First-principles data

Q: What does binary-encounter-Bethe (BEB) theory on G0W0 levels//ωB97X-D3(BJ) give for gaseous RuMe2 (name: dimethylruthenium) (remark: not checked against measurements)?
A: The total ionization cross section at an incident electron energy of 50 eV is 14.5 Å², the total ionization cross section at an incident electron energy of 70 eV is 14.9 Å², the total ionization cross section at an incident electron energy of 100 eV is 14.3 Å², the total ionization cross section at an incident electron energy of 200 eV is 11.2 Å², the total ionization cross section at an incident electron energy of 500 eV is 6.53 Å² and the total ionization cross section at an incident electron energy of 1000 eV is 3.95 Å².